Calculated properties

Crystal, Symmetry, Case, Method, Remark, Result
"indium gallium oxide (amorphous, 1 In per 5 Ga)", -, "Ga atom (neighbours O at 1.94, 1.94, 1.98, 1.98 and 2.00 Å; nearest metal Ga at 2.91 Å; 2.5 Å from the defect) at an O vacancy (charge +2; the missing O was bonded to 3 Ga; nearest metals Ga at 2.0 Å, Ga at 2.1 Å, Ga at 2.5 Å, In at 3.0 Å and Ga at 3.3 Å)", LAK ΔSCF on r2SCAN geometries, "not checked against measurements; a learned potential made the glass; without the cell's charged background, about 0.2 eV higher per unit of positive charge", Ga 2p core-level binding energy shift relative to the Ga average in the defect-free film 0.75 eV
a-InGaZnO (In:Ga:Zn = 2:3:1), -, "O atom (bonded to 2 In and 2 Ga at 1.85 to 2.28 Å), no defects, quench #2", r²SCAN, "such values missed their lab check; a learned potential made the glass; the sign means little, as η is near 1", NQCC C_Q for ¹⁷O 2.31 MHz; asymmetry parameter η of the electric field gradient tensor 0.99
cubic nickel disilicide (NiSi₂), "Fm-3m, cubic", "Si self-interstitial (Siᵢ), with one Ni atom displaced off-site", RPBE + dilute-defect thermodynamics, not checked against measurements; the real crystal may never be dilute in its defects, effective defect formation energy in the stoichiometric compound at low temperature 3.29 eV
PF₃ adsorbed on Co/Si-terminated CoSi(100), -, surface cell area 1.17 nm², rev-vdW-DF2, "not checked against measurements; at best metastable in rev-vdW-DF2; a forced packing, past saturation", "average chemisorption or physisorption energy per adsorbate at 6.0 per nm², negative if bound -1.30 eV"